First-principles data

Zr4Rh7Si6 (Im-3m, #229); r2SCAN meta-GGA; unscreened intraband plasma energy: 1.99 eV; position of the lowest plasmon resonance: 19.11 eV; percentage of solar radiation absorbed by an opaque slab: 47 %; T_vis of a 10 nm film: 20 %; average interband dielectric loss factor ε″ over the 800–2500 nm band: 16